| Crystal | Symmetry | Case | Theory | Theoretical band gap [eV] | experiment |
|---|---|---|---|---|---|
| SrCdO2 | P4/mmm | - | DFT-r2SCAN | 0.59 | - |
| Cd2F6Hg | Immm, No. 71 | under biaxial strain of +2% in the (100) plane | HSE06@PBE | 3.97 | - |
| BaCd2Sb2 | P-3m1, No. 164 | in the BaCd2As2 lattice | DFT-PBEsol | 0.26 | - |
| AlInO3 | R32, No. 155 | - | HSE06@PBE | 3.90 | - |
| VCl3 | - | sheet, +1.5% biaxial strain in its plane | DFT-PBEsol | 0.00 | - |
| 14H-CSi | - | - | PBEsol+D3 | 1.74 | CSi (4H, P63mc): band gap 3.27 eV (indirect) |
| BeCl2 | P-3m1 | - | DFT (LDA) | 6.02 | - |
| LaYGa2O6 | R32 | - | DFT-PBE | 3.91 | - |
| MnO2 | Fd-3m | -2.25% biaxial strain in the (001) plane | PW91 | 0.39 | unstrained MnO2 (β): band gap 0.26 eV (thermal gap from intrinsic conduction, intrinsic conductivity vs temperature) |
| Si3C2Ge | Cm | -0.75% biaxial strain in the (001) plane | DFT-PBEsol | 0.00 | - |
| rutile O2Ti | - | under biaxial strain of +1% in the (001) plane | WC | 1.86 | unstrained O2Ti (rutile, P42/mnm): band gap 3.0 eV |
| B2Mn | P6/mmm, No. 191 | under biaxial strain of -1.5% in the (0001) plane | DFT (LDA) | 0.00 | unstrained B2Mn (P6/mmm): band gap 0 eV (a metal, no gap) |
| Ge3N8Si3 | Pm, No. 6 | - | GLLB-SC | 5.20 | - |
| Ga4SSeTe2 | Pm, No. 6 | - | PBE0 | 2.16 | - |
| SnGeC14 | P-4m2 | - | RPBE+D3 | 1.70 | - |
| GaAl4P5 | Imm2 | - | PBE0@PBE | 2.90 | - |